Calculated properties

| Compound | Symmetry | Theory | Lattice vibrational free energy at 50 K [meV/atom] | Lattice vibrational free energy at 100 K [meV/atom] | Lattice vibrational free energy at 200 K [meV/atom] | Lattice vibrational free energy at 298 K [meV/atom] | Lattice vibrational free energy at 600 K [meV/atom] | Lattice vibrational free energy at 1000 K [meV/atom] |
|---|---|---|---|---|---|---|---|---|
| AgZnCr4Se8 | F-43m | r2SCAN | 30 | 26 | 7 | -23 | -158 | -397 |
| EuGe3 | P63/mmc | r2SCAN | 20 | 14 | -14 | -53 | -216 | -492 |